DFT results

formula  case  theory  remark  quadrupole coupling eQVzz/h of ¹¹B [MHz]  field-gradient asymmetry η  net spin on the atom (in its Voronoi cell) [electrons]  net s spin on the atom (in its PAW sphere) [electrons]  net p spin on the atom (in its PAW sphere) [electrons]
cubic BN  defect pair of an O substitutional on N and a S substitutional on N (ON–SN), charge +1, spin 1/2, about Cs symmetry, nucleus: B with 3 N at 1.53 to 1.54 Å and 1 S at 1.79 Å, 2.95 Å from the atom with the most spin, mean of 2 alike  HSE06  this charge is never the stable one  0.90  0.11  0.019  0.002  0.010